Computed values

[HSE06@PBE] (11-20) Al₂CS surface (space group R3m), 8.7 Å slab: CBM depth below vacuum = 3.73 eV
[HSE06+D4] (010) Al₂PAs surface (space group Cm), 7.9 Å slab: CBM depth below vacuum = 4.09 eV
[HSE06@PBE] (11-20) AlInPAs surface (space group R3m), 6.2 Å slab: CBM depth below vacuum = 4.53 eV
[r2SCAN meta-GGA] (11-20) BiNaTe₂ surface (space group R3m), 5.2 Å slab: CBM depth below vacuum = 4.25 eV
[GGA-PBEsol] (0001) beta-Si₃N₄ surface, 7.3 Å slab: CBM depth below vacuum = 3.98 eV; vs experimental value: Si3N4 (amorphous): electron affinity = 2.1 eV
[WC] (110) antifluorite Li₂S surface (space group Fm-3m), 10.1 Å slab: CBM depth below vacuum = 1.96 eV
[GGA-PBEsol] AgGaNBr (space group R3m), (11-20) surface, 8.3 Å film: CBM depth below vacuum = 5.46 eV
[GGA-PBEsol] MgO (space group Fm-3m), (110) surface, 22.5 Å film: CBM depth below vacuum = 2.64 eV; vs experimental value: MgO (Fm-3m): electron affinity = 1.2 eV
[r2SCAN+rVV10] (110) TaCrO₄ surface (space group I4₁md), 4.6 Å slab: CBM depth below vacuum = 4.75 eV
[HSE06@PBE] (0001) hexagonal diamond Si surface (space group P6₃/mmc), 12.7 Å layer with hydrogen surface passivation: CBM depth below vacuum = 3.54 eV
[vdW-DF-cx] (100) MgKSb surface (space group P4/nmm), 19.4 Å slab: CBM depth below vacuum = 2.25 eV
[GGA-PBEsol] Cd2PCl (space group P3m1), (11-20) surface, 4.3 Å film: CBM depth below vacuum = 3.77 eV
[r2SCAN+D3(BJ)] beta-GaSe, 2D sheet, N = 2 layers: CBM depth below vacuum = 3.77 eV; vs experimental value: GaSe (phase not stated): electron affinity = 3.35 eV
[HSE06@PBE] 4H-SnS₂, 2D sheet, N = 2 layers: CBM depth below vacuum = 5.06 eV; vs experimental value: SnS2 (P-3m1): electron affinity = 4.2 eV
[PBE+rVV10L] (001) TiMgN₂ surface (space group Pnma), 10.7 Å slab: CBM depth below vacuum = 2.89 eV
[LAK] BiSbSeS₂, 2D sheet: CBM depth below vacuum = 4.84 eV
[GGA-PBEsol] (100) BiSr₂Cs₅Sb₂ surface (space group I4mm), 12.0 Å slab: CBM depth below vacuum = 2.05 eV
[GGA-PBE] (100) CuBiSeO surface (space group P4/nmm), 7.9 Å slab: CBM depth below vacuum = 3.78 eV
[MS2] (11-20) SiSn surface (space group P6₃mc), 8.5 Å layer with hydrogen surface passivation: CBM depth below vacuum = 3.14 eV
[r2SCAN meta-GGA] theophrastite (H₂NiO₂), 2D sheet, N = 2 layers: CBM depth below vacuum = 0.82 eV
[r2SCAN+D3(BJ)] orthorhombic Bi₂Se₃ (space group Pnma), 2D sheet, N = 2 layers: CBM depth below vacuum = 4.23 eV
[r2SCAN meta-GGA] (110) KCsF₂ surface (space group P4/mmm), 11.4 Å slab: CBM depth below vacuum = 0.31 eV
[GGA-PBEsol] YSc2InAlN5 (space group Imm2), (010) surface, 9.2 Å film: CBM depth below vacuum = 3.04 eV
[GGA-PBEsol] (11-20) Cd₂SSe surface (space group R3m), 8.6 Å slab: CBM depth below vacuum = 4.35 eV